DFT results

[HSE12s] Ti2NbVO8F2 (Cm): calculated lowest direct bandgap = 4.121 eV
[HSE06] Zn7S5SeTe (R3m), +0.5% strain applied along the [0001] axis: calculated lowest direct bandgap = 1.162 eV, strain energy = 0.183 meV atom⁻¹, uniaxial stress σ (positive in tension) = 0.575 GPa
[HSE06] InGa3Se4Te2 (Cm): calculated lowest direct bandgap = 1.532 eV
[HSE06] Ga4Al3SbAs6 (R3m), shear strain of +0.75% between the [11-20] and [0001] directions: calculated lowest direct bandgap = 0.754 eV, strain energy = 0.161 meV atom⁻¹, τ_shear = 0.290 GPa
[SCAN+rVV10] C22H32Se4 (P-1), at the lattice parameters of C22H32S4: calculated lowest direct bandgap = 1.749 eV
[HSE06] Ti2FeRuCo2Al2 (P-4m2) (remark: doubtful): calculated lowest direct bandgap = 1.057 eV
[evGW0@r²SCAN] CuAuAl2S4 (I-4), under 2 GPa pressure: calculated lowest direct bandgap = 2.412 eV
[HISS] PbSnSeTe (Amm2): calculated lowest direct bandgap = 0.857 eV
[DSH] CsNaTlPO4 (I-4): calculated lowest direct bandgap = 6.531 eV
[GGA-PBEsol] InAlPSb (P3m1) (remark: doubtful: the gap is so narrow that the bands may be crossed or inverted): calculated lowest direct bandgap = 0.035 eV
[HSE06] C5FeSe5 (C2/c), (100) in-plane biaxial strain of +2%, no out-of-plane cell relaxation: calculated lowest direct bandgap = 2.437 eV, hole effective mass mh* harmonically averaged over directions = 1.116 m_0
[RS-DDH] LaBaO2Br (I4mm), at the lattice parameters of LaPbO2Br: calculated lowest direct bandgap = 5.485 eV
[AM05] Sr2Ca2Sb2Se (I4/mmm), under 1 GPa pressure: calculated lowest direct bandgap = 1.016 eV
[HSE06] CaNaAuGeS4 (C2), -4.5% isotropic strain within the (010) plane: calculated lowest direct bandgap = 2.545 eV, hole effective mass mh* harmonically averaged over directions = 0.762 m_0, mean in-plane normal stress in the tension-positive convention = -3.878 GPa
[r²SCAN] Sr2TaNO3 (Immm), (001) in-plane biaxial strain of +3%, no out-of-plane cell relaxation: calculated lowest direct bandgap = 1.125 eV
[rev-vdW-DF2] phosphorus trifluoride (Ama2), -1.5% isotropic strain within the (100) plane: calculated lowest direct bandgap = 5.776 eV
[HSE06] Sn2Pb2SSe3 (P3m1): calculated lowest direct bandgap = 1.318 eV
[LDA] PS2 (C2/m): calculated lowest direct bandgap = 1.350 eV
[GW (G₀W₀@r²SCAN)] RbBaRhF6 (F-43m): calculated lowest direct bandgap = 6.158 eV
[GLLB-SC] MgScAlTe4 (I-4), uniaxial ε_[110] = +1%, ε⊥ = 0: calculated lowest direct bandgap = 2.958 eV
[HSE06] Ag2SiSe3 (Cc), at the lattice parameters of Ag2SiS3: calculated lowest direct bandgap = 2.259 eV
[LDA] yttrium sulfide (Fddd): calculated lowest direct bandgap = 1.613 eV [lab value: Y2S3 (monoclinic, P21/m): band gap 2.58 eV]
[HSE06] RbNaCuP (P2_1/m): calculated lowest direct bandgap = 1.965 eV, hole effective mass mh* harmonically averaged over directions = 1.337 m_0
[rev-vdW-DF2] Bi3AsS2Te4 (R3m): calculated lowest direct bandgap = 0.209 eV
[SCAN0] C4H4GaI3N2 (P-1), at 6 GPa: calculated lowest direct bandgap = 3.910 eV
[DD-RSH-CAM] SnSSe (P6_3mc): calculated lowest direct bandgap = 1.902 eV
[HSE06] Tl2PdS2 (Cmc2_1): calculated lowest direct bandgap = 0.947 eV
[HSE06] Na4Y2ScInS8 (C2/m), (100) in-plane biaxial strain of +3%, no out-of-plane cell relaxation: calculated lowest direct bandgap = 2.117 eV, median photon energy of the optical transitions = 6.653 eV
[r²SCAN+D3(BJ)] C6H3I2NSe3 (P-1), +3% strain applied along the [010] axis: calculated lowest direct bandgap = 0.545 eV
[PBEsol+D3] C7H9NO6S (P-1), under 0.5 GPa pressure: calculated lowest direct bandgap = 3.284 eV
[HISS] SC16 gallium arsenide, +2% strain applied along the [110] axis: calculated lowest direct bandgap = 0.246 eV, strain energy = 3.709 meV atom⁻¹, uniaxial stress σ (positive in tension) = 2.781 GPa [lab value: unstrained GaAs (F-43m): band gap 1.43 eV (bulk)]
[GW (G₀W₀@PBEsol)] Sr2OTe (P4/nmm), under 6 GPa pressure: calculated lowest direct bandgap = 2.853 eV, median photon energy of the optical transitions = 7.125 eV